Computed values

[r2SCAN] beta-lead dioxide: E_f = -1.0 eV per atom [measured: formation enthalpy = -0.9584 eV/atom (plattnerite, 298.15 K)]
[r2SCAN] ZnY2O4 (space group C2/m), self-localized electron: energy gain upon self-trapping = 0.98 eV, energy level below the conduction band minimum = 2.87 eV, structural distortion energy ΔE_dist = 1.89 eV
[r²SCAN+rVV10] W(S0.872O0.128)2 (space group R3m), randomly mixed alloy: E_f = -1.0 eV per atom
[r²SCAN+U] rutile-type nickel fluoride, neutral F-site vacancy (VF), F-rich: E_f = 5.7 eV